spinel Ni2CoO4 (Fd-3m) was studied in DFT-r2SCAN, where its V/N equals 9.6 Å3/atom. Li2ZnSnTe4 (I-4) was studied in r²SCAN+rVV10, where its V/N equals 30.9 Å3/atom. Within r²SCAN+U, TiV2O4 (Fd-3m) is found to have a V/N of 11.1 Å3/atom. Within DFT-r2SCAN, Mg2CdSe3 (Cc) is found to have a V/N of 27.1 Å3/atom.